Ti6Co5Cu (Immm) / EAM (force field) / lowest optical phonon at the zone centre (negative if imaginary): 29.91 cm⁻¹
AsBiS<sub>3</sub> (No. 62) / PBEsol / lowest optical phonon at the zone centre (negative if imaginary): 12.30 cm⁻¹
AuPtSn<sub>4</sub> (No. 123) / PET-MAD-S 1.6 (machine-learned potential) / lowest optical phonon at the zone centre (negative if imaginary): 59.27 cm⁻¹
MnNi<sub>3</sub>Zn<sub>2</sub> (No. 164) / PBEsol / lowest optical phonon at the zone centre (negative if imaginary): 81.26 cm⁻¹